Pt(111)/ZnO(10$\bar{1}$0)
functional: r2SCAN+rVV10
interface spacing: 2.16 angstrom

CuPd(110)/TiO2-terminated SrTiO$_3$(001)
functional: r2SCAN+rVV10
interface spacing: 2.11 angstrom

Ag(001)/Bi$_2$O$_3$(010)
functional: r2SCAN+rVV10
interface spacing: 2.28 angstrom

Pt$_3$Sn(111)/AlF$_3$(11$\bar{2}$0)
functional: r2SCAN+rVV10
interface spacing: 2.69 angstrom

Cu(001)/SrF$_2$(111)
functional: r2SCAN+rVV10
interface spacing: 2.30 angstrom

Cr(110)/K-terminated KMgF$_3$(001)
functional: r2SCAN+rVV10
interface spacing: 2.76 angstrom

TiAl(101)/Ti-terminated Ti$_3$SiC$_2$(0001)
functional: r2SCAN+rVV10
interface spacing: 2.47 angstrom

Ir(001)/ZnAl$_2$O$_4$(001)
functional: r2SCAN+rVV10
interface spacing: 1.80 angstrom

RuAl(110)/SnO$_2$(101)
functional: r2SCAN+rVV10
interface spacing: 0.97 angstrom

Al(111)/PdSi(011)
functional: r2SCAN+rVV10
interface spacing: 1.89 angstrom

Sc(0001) on TaN-ended Ta2N(11−21) (ε-Fe2N structure)
functional: r2SCAN+rVV10
interface spacing: 2.25 angstrom

Au(111)/corundum-structured Al$_2$O$_3$(0001)
functional: r2SCAN+rVV10
interface spacing: 2.32 angstrom

Ir(111)/Ta$_2$C(01$\bar{1}$1)
functional: r2SCAN+rVV10
interface spacing: 2.15 angstrom

Tl(0001)/MgWO$_4$($\bar{1}$11)
functional: r2SCAN+rVV10
interface spacing: 2.11 angstrom

Pt(111)/SrO(110)
functional: r2SCAN+rVV10
interface spacing: 2.35 angstrom

Ru(0001)/CaTiO$_3$(100)
functional: r2SCAN+rVV10
interface spacing: 1.64 angstrom

Cr(110)/Ca-terminated CaSnO$_3$(010)
functional: r2SCAN+rVV10
interface spacing: 1.33 angstrom

Ru(0001)/α-cristobalite-structured SiO$_2$(001)
functional: r2SCAN+rVV10
interface spacing: 1.85 angstrom

Pd(111) on W-ended W2B(001) (CuAl2 structure)
functional: r2SCAN+rVV10
interface spacing: 2.15 angstrom

Ni(111)/LaScO$_3$(001)
functional: r2SCAN+rVV10
interface spacing: 1.74 angstrom

Bi(0001)/rutile-structured TiO$_2$(110)
functional: r2SCAN+rVV10
interface spacing: 2.34 angstrom

Os(0001)/Sr-terminated SrHfO$_3$(101)
functional: r2SCAN+rVV10
interface spacing: 2.67 angstrom

K(110)/SrMoO$_4$(112)
functional: r2SCAN+rVV10
interface spacing: 1.41 angstrom

Rh(001) on ZnF2(100) (rutile structure)
functional: r2SCAN+rVV10
interface spacing: 1.73 angstrom

Pt(111)/LaInO$_3$(010)
functional: r2SCAN+rVV10
interface spacing: 2.01 angstrom

Ir(111)/Hf-terminated SrHfO$_3$(101)
functional: r2SCAN+rVV10
interface spacing: 2.16 angstrom

Os(0001)/GaPO$_4$(01$\bar{1}$2)
functional: r2SCAN+rVV10
interface spacing: 2.02 angstrom

Cr(110)/PtSi(011)
functional: r2SCAN+rVV10
interface spacing: 1.90 angstrom

Al(111)/SrF$_2$(111)
functional: r2SCAN+rVV10
interface spacing: 2.45 angstrom

Ag(111)/MgTiO$_3$(0001)
functional: r2SCAN+rVV10
interface spacing: 2.43 angstrom

Os(0001)/NaTaO$_3$(010)
functional: r2SCAN+rVV10
interface spacing: 2.23 angstrom

Zn(0001) on LaAlO3(10−10) (rhombohedral perovskite structure)
functional: r2SCAN+rVV10
interface spacing: 2.44 angstrom